DFT results

LDA run on Fe-Co-Ni compound Fe2CoNi (Pmmm), (1 1 0) surface, film thickness 5.9 Å finished: magnetic moment = 1.7 μB per atom